Computed values

With r2SCAN+U, we obtain for ZnNiAl4O8 in F-43m a volume per atom of 9.4 Å^3/atom.
With r2SCAN+U, we obtain for rhombohedral Cr4K3F12 in R-3m a maximum atomic magnetic moment μ_max of 3.18 Bohr magnetons, a magnetisation μ0M of 0.64 T and an energy gain of the FM state over the most stable alternative spin configuration of 4 meV per magnetic atom.
With LDA against the same mixture, we obtain for tetragonal CaRb2H4 in I4/mmm (compare: mixture) a LDA energy relative to the mixture of competing phases of 30 meV atom⁻¹.
With DFT (r2SCAN), we obtain for monoclinic Be2LiRbH6 in C2 a volume per atom of 11.9 Å^3/atom.
With hybrid DFT (HSE06), we obtain for Ba2PdI4 in P4/mmm a calculated VBM–CBM gap of 0.00 eV.
Calculations on Cu2BeO3 in I-4m2 with constrained RPA (on PBEsol's bands without spin) yield a Hubbard parameter U of the frontier d bands in the constrained random-phase approximation of 2.8 eV, a cRPA U/W ratio of the frontier d bands of 1.92 and an ion-to-ion electron-transfer cost over the orbitals' spread due to hopping of 1.70.
With DFT (r2SCAN), we obtain for ScTiBe2Si2 in P-3m1 a volume per atom of 13.8 Å^3/atom.
With DFT (r2SCAN), we obtain for tetragonal Ga4Co2K in I4/mmm a bulk modulus of 50 GPa.
Calculations on NaLu2TaO4F4 in I-42m with DFT (r2SCAN) yield a r2SCAN high-frequency relative permittivity of 3.14.
With PBEsol+DMFT at 600 K with U = 6 eV, we obtain for monoclinic CrAlLi2O4 in P2/m (u: 6.0, double counting: following, kelvin: 600) a relative DMFT spectral weight of the magnetic ions at the poorer gap edge (taken as 0 for no gap or a gap set by a wide band) of 79 %.
With hybrid DFT (HSE06), we obtain for monoclinic TiSc2CaS6 in C2/m a calculated VBM–CBM gap of 1.68 eV.
Calculations on hexagonal KMnCO3F in P-6c2 with DFT (r2SCAN) yield a volume per atom of 13.6 Å^3/atom.